First-principles data

DFT (PBEsol) predicts that V_Ir× (site 4 of 5) in IrRu (Cm) (30-atom cell) has a density of states within about 0.4 eV of the Fermi level of 0.952 states/eV per atom. r2SCAN+D4 gives the (100) surface of Zn5SSe2Te2 (I-4m2) (4.1 Å film) a computed smallest direct gap of 2.191 eV. DFT (r2SCAN) gives Li substituting for Hg (site 6 of 7) in Hg7Se3Te4 (Cm) (1 in 21) a lattice constant a of 7.819 Å, a lattice constant b of 4.514 Å, a lattice constant c of 25.96 Å, a mean distance from the doped site to its 4 nearest neighbours of 2.688 Å and a change in volume per atom of -1.043 %. PET-OMat-S (machine-learned potential) gives Ag2Cu3IrNi6 (Immm) a transverse speed of sound in a polycrystal of 2.319 km/s and an elastic Debye temperature of 334.2 K. r2SCAN+SOC gives Pb_Ga in Cu2GaY4Zn (R-3m) (1 in 4) (remark: doubtful: it includes the strain energy of another functional's geometry) a substitution energy of 0.06 eV. DFT (PBEsol) predicts that Ba_Cs (8-fold site) in Cs3H5Mn (I4/mcm) (1 in 12) has a net spin moment of the cell of 19 μB and a largest spin moment on one atom of 3.399 μB. DFT (PBEsol) predicts that Ni2Pt4Ti5Zr (Pm) has a formation energy of -0.77 eV/atom. DFT (LDA) gives BeHg2Te3 (P3m1) a formation energy of -0.15 eV/atom. DFT (r2SCAN) gives Ta_V in Cr3Si-type PtV3 (1 in 24) a lattice constant a of 4.802 Å, a mean distance from the doped site to its 14 nearest neighbours of 2.826 Å and a change in volume per atom of 1.183 %. DFT (r2SCAN) gives Bi_Si in CaMoO5Si (C2/c) (1 in 4) a lattice constant a of 6.889 Å, a lattice constant b of 8.929 Å, a lattice constant c of 7.399 Å, a mean distance from the doped site to its 4 nearest neighbours of 2.150 Å and a change in volume per atom of 6.253 %. hybrid DFT (HSE06) gives PtRb2Te2 (Immm) (remark: doubtful: it includes the strain energy of another functional's geometry) a formation energy of -0.97 eV/atom. hybrid DFT (HSE06) predicts that the (110) surface of Pb4GeTe5 (I4) (7.1 Å film) has a mean distance to the nearest neighbour of 2.956 Å, a distance between the film's outermost nuclei of 5.379 Å and a shortest distance between two atoms of 2.779 Å. TASK gives a two-dimensional (2D) nanosheet of GaIn5Se5Te (Cm) (1 layer) a computed smallest direct gap of 2.387 eV. TM gives Al_Ge in GeTi2 (I4/mcm) (1 in 8) (remark: doubtful: it includes the strain energy of another functional's geometry) a substitution energy of 1.36 eV. PET-OMat-S (machine-learned potential) predicts that Zn substituting for Al in In3AlAs2Sb2 (C2) (1 in 5) has a substitution energy of 0.50 eV. WC gives Mo_Al in B2 rhodium aluminide (1 in 16) a density of states within about 0.4 eV of the Fermi level of 0.496 states/eV per atom, a spin polarisation near the Fermi level of 16.94 % and a largest spin moment on one atom of 1.140 μB.